Computed values

- orthorhombic BiSr2F8 (Immm, orthorhombic): DFT (r2SCAN) V/N 13.9 Å^3/atom